| compound | case | theory | remark | thermodynamic threshold (T = 0 K) [eV] |
|---|---|---|---|---|
| the gas-phase dissociative electron attachment e⁻ + Y(NMe2)3 → Y(NMe2)2 + NMe2⁻ | - | B2GP-PLYP-D3(BJ)//ωB97X-D3(BJ) | not checked against measurements | 3.08 |
| the gas-phase dissociative electron attachment e⁻ + Y(iPr)Cl2 → YCl2 + iPr⁻ | - | r²SCAN-D4//ωB97X-D3(BJ) | not checked against measurements | 2.87 |
| gas-phase dissociative ionization e⁻ + V(NHMe)4 → V(NHMe)3⁺ + NHMe + 2 e⁻ | - | r²SCAN-D4//ωB97X-D3(BJ) | not checked against measurements | 9.10 |
| gas-phase dissociative electron attachment e⁻ + TeH(hmds) → Te(hmds)⁻ + H | hmds: bis(trimethylsilyl)amido | B2GP-PLYP-D3(BJ)//ωB97X-D3(BJ) | not checked against measurements | 0.49 |
| gas-phase ion-pair formation e⁻ + Cu(Me-amd)2 → Cu(Me-amd)⁺ + Me-amd⁻ + e⁻ | Me-amd: N,N'-dimethylacetamidinato | B2GP-PLYP-D3(BJ)//ωB97X-D3(BJ) | not checked against measurements | 7.59 |
| dissociative attachment of an electron to the isolated 1:1 pyridine adduct of LaCl3 to give the LaCl3⁻ anion and free pyridine | py: pyridine | r²SCAN-D4//ωB97X-D3(BJ) | not checked against measurements | -0.15 |
| gas-phase ion-pair formation e⁻ + GaCl2(hmds) → GaCl2⁻ + hmds⁺ (rearranged) + e⁻ | hmds: bis(trimethylsilyl)amido | ωB97M-V//ωB97X-D3(BJ) | not checked against measurements | 6.39 |
| gas-phase electron-impact dissociative ionization e + SeCl(NiPr2) → Se(NiPr2)⁺ + Cl + 2e | - | CCSD(T)//ωB97X-D3(BJ) | not checked against measurements | 9.69 |